Compound, Space group, Theory, Result
Cs₃La₂YSe₆, C2/m, r2SCAN+rVV10, ⟨V_Bader⟩(Cs) 38.4 Å^3; ⟨V_Bader⟩(La) 22.4 Å^3; ⟨V_Bader⟩(Y) 15.8 Å^3; ⟨V_Bader⟩(Se) 39.6 Å^3
Y₃InO₆, Cmc2₁, r²SCAN, ⟨V_Bader⟩(Y) 12.4 Å^3; ⟨V_Bader⟩(In) 14.5 Å^3; ⟨V_Bader⟩(O) 14.3 Å^3
Hg2BrF3, C2/m, r2SCAN+rVV10, ⟨V_Bader⟩(Hg) 18.6 Å^3; ⟨V_Bader⟩(Br) 30.3 Å^3; ⟨V_Bader⟩(F) 12.9 Å^3
La₉Al₃O₂, P3̄m1, r²SCAN, ⟨V_Bader⟩(La) 27.0 Å^3; ⟨V_Bader⟩(Al) 38.9 Å^3; ⟨V_Bader⟩(O) 12.0 Å^3
TaAgAl₂, P4/mmm, r²SCAN, ⟨V_Bader⟩(Ta) 20.1 Å^3; ⟨V_Bader⟩(Ag) 20.5 Å^3; ⟨V_Bader⟩(Al) 11.8 Å^3
C₁₅H₁₆N₂O₄S, P1̄, r2SCAN+rVV10, ⟨V_Bader⟩(C) 8.7 Å^3; ⟨V_Bader⟩(H) 6.2 Å^3; ⟨V_Bader⟩(O) 16.4 Å^3; ⟨V_Bader⟩(N) 11.3 Å^3; ⟨V_Bader⟩(S) 30.2 Å^3
Ta₂Ni₂Rh, P4/mbm, r²SCAN, ⟨V_Bader⟩(Ta) 13.0 Å^3; ⟨V_Bader⟩(Ni) 13.0 Å^3; ⟨V_Bader⟩(Rh) 18.0 Å^3
Ta₂RhCu, P4mm, r²SCAN, ⟨V_Bader⟩(Ta) 15.5 Å^3; ⟨V_Bader⟩(Rh) 17.5 Å^3; ⟨V_Bader⟩(Cu) 13.1 Å^3
PuBr₃F, P1, r2SCAN+rVV10, ⟨V_Bader⟩(Pu) 19.1 Å^3; ⟨V_Bader⟩(Br) 37.7 Å^3; ⟨V_Bader⟩(F) 17.3 Å^3
BaMg₂Ir₂, I4/mmm, r²SCAN, ⟨V_Bader⟩(Ba) 25.0 Å^3; ⟨V_Bader⟩(Mg) 6.7 Å^3; ⟨V_Bader⟩(Ir) 36.2 Å^3
WNi2Rh, I-4m2, r²SCAN, ⟨V_Bader⟩(W) 13.4 Å^3; ⟨V_Bader⟩(Ni) 10.9 Å^3; ⟨V_Bader⟩(Rh) 14.8 Å^3
Pr2Ir3Ge5, Ibam, r²SCAN, ⟨V_Bader⟩(Pr) 19.4 Å^3; ⟨V_Bader⟩(Ir) 22.2 Å^3; ⟨V_Bader⟩(Ge) 16.3 Å^3